Nb randomly substituted for Al in CuAl$_{2}$ in I4/mcm (2.9 per 100 lattice sites, or 4% of the Al sites) was studied in PBEsol (remark: many defects may have changed form on relaxing), where its typical Nb–Nb NN distance equals 5.13 Å, its typical shortest Nb–Cu distance for each Nb atom equals 2.72 Å, its typical shortest Nb–Al distance for each Nb atom equals 2.67 Å, its typical Cu–Cu NN distance equals 2.40 Å, its typical shortest Cu–Al distance for each Cu atom equals 2.51 Å and its typical Al–Al NN distance equals 2.71 Å.

Within PBEsol, Nb randomly substituted for Al in RuAl in Pm$\bar{3}$m (6.1 per 100 lattice sites, or 12% of the Al sites) is found to have a typical Nb–Nb NN distance of 3.87 Å, a typical shortest Nb–Al distance for each Nb atom of 2.97 Å, a typical shortest Nb–Ru distance for each Nb atom of 2.60 Å, a typical Al–Al NN distance of 2.96 Å, a typical shortest Al–Ru distance for each Al atom of 2.57 Å and a typical Ru–Ru NN distance of 2.95 Å.

Within PBEsol, randomly placed Nb atoms on W sites in W in Im-3m (25.0 per 100 lattice sites) is found to have a typical Nb–Nb NN distance of 2.77 Å, a typical shortest Nb–W distance for each Nb atom of 2.74 Å and a typical W–W NN distance of 2.71 Å.